Simulation summary

Compound	Case	Method	Remark	Result
methylated amorphous SiO<sub>2</sub> with 2.8 Si-CH<sub>3</sub>/nm² and 1.4 OH/nm² (model of SiOCH)	reaction O-H* + AlCl3 → O-AlCl2* + HCl at a full inhibitor layer of (dimethylamino)trimethylsilane (bound by SiMe3(NMe2) + H* → SiC3H9* + C2H7N; 0.7 per nm²), cell footprint 1.45 nm², gas pressure set to 10 Pa	transition-state theory on rev-vdW-DF2//r2SCAN+rVV10	not checked against measurements; from a constrained structure, not a true saddle; one patch of a glass that a learned potential made; the slab may have a lower form; with estimated vibrations	log10 of the rate constant of the reaction from the adsorbed state in s⁻¹ (250 °C) -2.4
amorphous Si<sub>3</sub>N<sub>4</sub>, surface groups: 4.3 NH<sub>2</sub>/nm² + 4.3 NH/nm²	reaction Mo(CO)6 → Mo(CO)5* + CO at a full inhibitor layer of hexafluoroacetylacetone (enol) (bound by Hhfac + NH2* → C5HO2F6* + NH3; 1.7 per nm²), cell footprint 1.16 nm², gas pressure set to 10 Pa	transition-state theory on rev-vdW-DF2//r2SCAN+rVV10	not checked against measurements; its edge-sharing tetrahedra may be unusually reactive; one patch of a glass that a learned potential made; the slab has a lower form; with estimated vibrations	log10 of the rate constant of the reaction from the adsorbed state in s⁻¹ (250 °C) -8.9
amorphous Al<sub>2</sub>O<sub>3</sub> with 7.2×10¹⁴ OH/cm²	reaction [C5H9O2]* + MoO2Cl2 → Cl* + [C5H9O2]MoO2Cl at a full inhibitor layer of pivalic acid (bound by tBuCOOH + OH* → C5H9O2* + H2O; 3.6 per nm²), less one molecule per cell,, cell footprint 1.11 nm², gas pressure set to 10 Pa	transition-state theory on optB88-vdW//r2SCAN+rVV10	not checked against measurements; from a constrained structure, not a true saddle; one patch of a glass that a learned potential made; the products lie above the transition state; the slab has a lower form; with estimated vibrations	log10 of the rate constant of the reaction from the adsorbed state in s⁻¹ (400 °C) -1.8
clean Ru(0001) surface	reaction Hf(OtBu)4 → Hf(OtBu)3* + OtBu* (Hf(OtBu)4 = tetrakis(tert-butoxo)hafnium) at a full inhibitor layer of trimethoxy(propyl)silane (bound by Si(nPr)(OMe)3 → SiC6H15O3* + ½ H2; 1.9 per nm²), less one molecule per cell,, cell footprint 1.57 nm², gas pressure set to 10 Pa	transition-state theory on rev-vdW-DF2//r2SCAN+rVV10	not checked against measurements; with estimated vibrations	log10 of the rate constant of the reaction from the adsorbed state in s⁻¹ (250 °C) -10.5